Calculated properties

According to r²SCAN-D4//PBE0-D3(BJ), the gas-phase reaction ZrCp(OtBu)3 → ZrCp(OH)(OtBu)2 + Me2C=CH2 (remark: not checked against measurements) has an enthalpy of activation at 298 K (one step) of 224.1 kJ/mol.
At the ωB97M-V//ωB97X-D3(BJ) level, the gas-phase addition of HCl to OsO4 to form OsO3(OH)Cl (remark: not checked against measurements) shows an enthalpy barrier at 298 K with respect to the free reactants on the singlet potential energy surface of 91.4 kJ/mol.
At the ωB97M(2)//PBE0-D3(BJ) level, the gas-phase reaction Sn(OtBu)4 + HF → SnF(OtBu)3 + tBuOH (remark: not checked against measurements; the reactants first form a complex; the barrier from the reactants' complex may be much higher) shows a single-step enthalpy barrier at 298 K from separated reactants of -18.7 kJ/mol.
According to ωB97M-V//PBE0-D3(BJ), the gas-phase reaction TaF4(NiPr2) → TaHF4 + iPrN=CMe2 (remark: not checked against measurements; the saddle lies below the separated products) has an enthalpy of activation at 298 K (one step) of 164.8 kJ/mol, a one-step Gibbs energy of the transition state relative to the reactants at 298 K and 1 bar of 168 kJ/mol, a one-step Gibbs energy of the transition state relative to the reactants at 500 K and 1 bar of 169 kJ/mol and a one-step Gibbs energy of the transition state relative to the reactants at 700 K and 1 bar of 170 kJ/mol.
According to CCSD(T)//PBE0-D3(BJ), the gas-phase reaction BBr3 + H2O → BBr2(OH) + HBr (remark: not checked against measurements; the barrier from the reactants' complex may be much higher) has a single-step enthalpy barrier at 298 K from separated reactants of 34.5 kJ/mol.
According to CCSD(T)//ωB97X-D3(BJ), the gas-phase addition MoO2Cl2 + CH3OH → MoO(CH3O)(OH)Cl2 (remark: not checked against measurements; its basis overbinds saddles with such heavy atoms, so the barrier is probably too low) has an enthalpy barrier at 298 K with respect to the free reactants on the singlet potential energy surface of 70.3 kJ/mol.
At the PBE0-D3(BJ)//ωB97X-D3(BJ) level, the gas-phase oxygen transfer Pt(CH3)2 + N2O → PtO(CH3)2 + N2 (remark: the same calculation in ωB97M-V missed its lab check on activation energies) shows an enthalpy barrier at 298 K with respect to the free reactants on the singlet potential energy surface of 109.9 kJ/mol.
At the rev-vdW-DF2//PBE0-D3(BJ) level, the gas-phase reaction Al(CH3CH(CH2)CH3)2I → AlH(CH3CH(CH2)CH3)I + CH3C(CH2)CH3 (remark: the same calculation in ωB97M-V missed its lab check on main-group barriers; the saddle lies below the separated products) shows an activation enthalpy at 298 K (one step) of 87.5 kJ/mol.
According to PBE0-D3(BJ)//ωB97X-D3(BJ), the gas-phase reaction Hf(N(CH3)2)3Cp + cyclo[NHSiH2NHSiH2] → Hf(cyclo[NSiH2NHSiH2])(N(CH3)2)2Cp + HN(CH3)2 (second reactant: a molecular model of a silazane ring of two Si; surface modeled: silicon nitride) (remark: not checked against measurements; a structure keeps a stray imaginary mode) has an enthalpy barrier at 298 K with respect to the free reactants on the singlet potential energy surface of 2.1 kJ/mol.
According to ωB97M-V//ωB97X-D3(BJ), the gas-phase addition Ta((CH3)3CN)(N(CH3)2)3 + H2 → TaH((CH3)3CNH)(N(CH3)2)3 (remark: not checked against measurements) has an enthalpy barrier at 298 K with respect to the free reactants on the singlet potential energy surface of 115.5 kJ/mol.
According to ωB97M-V//ωB97X-D3(BJ), the gas-phase ligand exchange WOF4 + SiH2Cl2 → WOClF3 + SiH2ClF (remark: not checked against measurements; part of the path wasn't followed, so the barrier may be higher) has an enthalpy barrier at 298 K with respect to the free reactants on the singlet potential energy surface of 45.5 kJ/mol.
According to CCSD(T)//PBE0-D3(BJ), the gas-phase reaction GeCl3(NHEt) → GeHCl3 + HN=CHMe (remark: not checked against measurements) has an enthalpy of activation at 298 K (one step) of 292.1 kJ/mol.